## Cr-substituted m-phase Hf0.5Zr0.5O2 (P21/c) with a Cr cation fraction of 12.5% and a compensating O-vacancy fraction of 3.12%, stress-free, one quasi-random Hf14Zr14Cr4O62 cell
PBEsol results
remark: not checked against measurements
shortest edge of the pseudocubic cell: 5.064 Å
middle edge of the pseudocubic cell: 5.174 Å
longest edge of the pseudocubic cell: 5.221 Å

## pair of neutral Ga and Re atoms in vacuum, lowest electronic state found, relative to the separate atoms
scalar-relativistic ωB97M-V results
remark: not checked against measurements
interaction energy (0.35 Å apart): 8076.2 eV
interaction energy (0.4 Å apart): 5469.3 eV
interaction energy (0.45 Å apart): 3838.7 eV
interaction energy (0.5 Å apart): 2760.3 eV
interaction energy (0.6 Å apart): 1459.0 eV
interaction energy (0.7 Å apart): 795.3 eV

## monoclinic HfO2, magnesium on the hafnium site, charge 0, atom: O with 1 O at 1.50 Å, 1 Mg at 2.06 Å and 1 Hf at 2.19 Å, 2.1 Å from the defect
r2SCAN results
Bader charge of O (ground state): -0.74 e
change in the Bader charge of O (from the perfect crystal): 0.55 e

## (10-10)-oriented 180° domain wall in Al0.796Sc0.204N with the wurtzite structure, the zigzag inversion boundary IDB*, one random arrangement of 216 sites
r²SCAN+rVV10 results
lattice constant a (of a single domain): 3.198 Å
lattice constant c (of a single domain): 4.999 Å

## gaseous IrMeF2⁺, quartet, cation of: difluoro(methyl)iridium
PBE0-D3(BJ)//ωB97X-D3(BJ) results
remark: the doublet is spin-contaminated, so the true gap may differ much
electronic energy of the doublet relative to the quartet: 0.39 eV

## the reaction O3* → O2* + O* on Rh(111)
harmonic transition-state theory on r²SCAN+rVV10//rev-vdW-DF2 results
remark: the same calculation in rev-vdW-DF2 missed its lab check on barriers; it probably has a faster way to split; no saddle, as the path falls straight to the products; the slab's lower magnetic state isn't used; a reactant or product has no intact minimum
log10 of the backward rate constant in s⁻¹ (300 °C, per site at unit coverages): -9.8

## gas-phase DEA reaction CFBr3 + e⁻ → CFBr2⁻ + Br
PBE0-D3(BJ)//ωB97X-D3(BJ) results
remark: not checked against measurements
thermochemical threshold energy at 0 K: 0.25 eV

## clean Ru(0001) vs. amorphous SiO2 with 4.1 OH/nm², initial uptake of tricarbonyl(1,3-cyclohexadiene)ruthenium after the inhibitor bis(dimethylamino)dimethylsilane (100 Pa; a layer with a one-molecule gap in each cell wherever it stays), precursor at 10 Pa
transition-state theory on optB88-vdW//r²SCAN+rVV10 (no better than guessing on published processes) results
remark: r2SCAN+rVV10 missed its lab check on sticking probabilities; first steps on ideal surfaces, not a film's selectivity; one patch of a glass that a learned potential made; the limits are for a further step that takes 1 s or no time; the slab has a lower form; this approach missed its lab check on selectivity; uptake on Ru(0001) may be too high; uptake on SiO2 may be too high
lower limit of log10 of the uptake rate on Ru(0001) over that on SiO2 (150 °C): 10.3
lower limit of log10 of the uptake rate on Ru(0001) over that on SiO2 (250 °C): 9.4
upper limit of log10 of the uptake rate on Ru(0001) over that on SiO2 (150 °C): 12.1
upper limit of log10 of the uptake rate on Ru(0001) over that on SiO2 (250 °C): 10.5